DFT results

K6IrCrF12 in #166 | rSCAN (remark: doubtful: it includes the strain energy of another functional's geometry) | ΔH_f: -2.78 eV atom⁻¹
2H-SiC in P63mc, started as wurtzite | PET-MAD-S 1.6 (machine-learned potential) | K_0: 206 GPa [experiment: SiC (β (cubic), F-43m): bulk modulus = 224 GPa]
BaSrTiHfO6 in #82, -2% biaxial strain in the (110) plane | PBEsol | mean atomic volume: 12.7 Å³ per atom
MgPb2S2Se in #71 | PBE | isotropic aggregate V_S: 1.820 km/s | θ_D from elastic constants: 207.8 K
Cd6Se5Te in #8 | PBEsol (remark: doubtful: it includes the strain energy of another functional's geometry) | ΔH_f: -0.49 eV atom⁻¹
MgPbO2, two-dimensional structure, +3% biaxial strain in its plane | PBE+D3 | ΔE vs. the undeformed cell: 18.00 meV atom⁻¹ | average in-plane stress (tensile positive): 2.219 N/m
CsKNiF6 in #216 | PBEsol | CBM effective mass: 3.71 mₑ
AlB2-type YB2, +0.8% biaxial strain in the (0001) plane | PBE | (0001) out-of-plane strain: -0.334 %